{"compound": "rock-salt YSe", "space_group": "Fm-3m", "system": "neutral H interstitial, 32-atom cell", "method": "r²SCAN", "maximum host-atom displacement Δr_max [angstrom]": 0.228}